## Er2Fe12P7 [Pm, no. 6]
r2SCAN results
elastic constant (C44): 94.7 GPa
elastic constant (C55): 83.4 GPa
elastic constant (C66): 89.3 GPa
elastic constant (C15): 4.8 GPa
elastic constant (C25): -17.4 GPa
elastic constant (C35): 2.7 GPa

## MgRhCuGa [F-43m, no. 216]
r2SCAN results
permittivity at 633 nm (ε1): -4.9
permittivity at 633 nm (ε2): 6.9

## Nb2VSn [P4_2/mmc, no. 131], 119Sn Mössbauer resonance
r2SCAN results
isomer shift against CaSnO3 or SnO2 (Sn): 1.40 mm/s
quadrupole splitting (Sn): -0.37 mm/s
field gradient Vzz (Sn): 4.14 ×10²¹ V/m²
field gradient's asymmetry (Sn): 0.65

## NaUSiO5 [C2/c, no. 15]
HSE06 results
calculated band gap: 3.97 eV

## C13H11AgClN3 [P-1]
HSE06 results
calculated band gap: 3.16 eV

## Li3Pd4Ga2 [P-3m1]
r2SCAN results
field gradient Vzz (Ga): 2.75 ×10²¹ V/m²
field gradient's asymmetry (Ga): 0.00
quadrupole coupling size (Ga): 11.4 MHz
highest NQR line (Ga): 5.68 MHz

## MgMoRu2 [P4/mmm, no. 123]
r2SCAN results
states at the Fermi level per eV per atom of its element (Mo 4d): 0.85
states at the Fermi level per eV per atom of its element (Ru 4d): 0.43

## Pd4Pt2Sn [C2/m, no. 12]
r2SCAN results
formation energy: -0.31 eV per atom

## BaAu6In4 [P-6, no. 174]
r2SCAN results
volume: 22.4 Å³ per atom

## Mg2SnNb2O8 [C2/c, no. 15]
r2SCAN results
mean Bader basin volume (Mg): 4.7 Å³
mean Bader basin volume (Sn): 18.5 Å³
mean Bader basin volume (Nb): 9.5 Å³
mean Bader basin volume (O): 14.4 Å³

## Y3ScP4 [Cmmm, no. 65]
r2SCAN results
interband ε2 (0.5 eV): 0.86
interband ε2 (0.75 eV): 0.61
interband ε2 (1 eV): 7.0
interband ε2 (1.25 eV): 11
interband ε2 (1.5 eV): 13
interband ε2 (2 eV): 11

## AgCdSb [F-43m, no. 216]
r2SCAN+rVV10 results
absorption of a small sphere in water (400 to 700 nm): 9.6 μm²/μm³
absorption of a small sphere in water (700 to 1350 nm): 4.9 μm²/μm³